First-principles data

According to B3LYP-D4/C-PCM with no outer waters, aqueous-phase [RuO(SO4)(H2O)4] (octahedral, triplet, ligand bound by 1 sulfuryl O; ligand, in any protonation state: sulfate) has a ruthenium–sulfuryl O bond length of 2.038 Å, a Ru–oxo bond length of 1.745 Å, a distance from Ru to the nearest coordinated water oxygen of 2.078 Å and a longest Ru–OH2 bond length of 2.203 Å.